Computed values

[r2SCAN] Al2Pt6Ni in No. 69: largest site-resolved magnetic moment = 0.72 μ_B, spontaneous magnetization = 0.00 T, absolute DOS spin polarization at EF = 0.00 %, energy gain of the FM state over the most stable alternative spin configuration = -18 meV per magnetic atom
[HSE06] V7Lu3SbSiO24 in No. 1 (remark: the magnetic order is undecided): largest site-resolved magnetic moment = 0.75 μ_B, spontaneous magnetization = 0.14 T, energy gain of the FM state over the most stable alternative spin configuration = 0.0 meV per magnetic atom
[r2SCAN] Gd2KH2S2 in No. 166 (remark: the magnetic order is undecided): largest site-resolved magnetic moment = 6.92 μ_B, spontaneous magnetization = 1.22 T, absolute DOS spin polarization at EF = 82 %, energy gain of the FM state over the most stable alternative spin configuration = 0.0 meV per magnetic atom
[r2SCAN] NiCoGe in No. 194: largest site-resolved magnetic moment = 1.08 μ_B, spontaneous magnetization = 0.00 T, absolute DOS spin polarization at EF = 0.00 %, energy gain of the FM state over the most stable alternative spin configuration = -24 meV per magnetic atom